DFT results

Task: estimate the ωB97X-D3(BJ) result for gaseous Ru(vtms)(CO)4 (name: tetracarbonyl(vinyltrimethylsilane)ruthenium).
Answer: shortest Ru–C bond length (central atom to ligand) 1.935 angstrom, center-to-ligand d_max(Ru–C) 2.213 angstrom, smallest carbon–ruthenium–carbon angle 90 deg, largest ∠C–Ru–C 176 deg, smallest C-Ru-vtms angle 86 degrees and largest C-Ru-vtms angle 126 degrees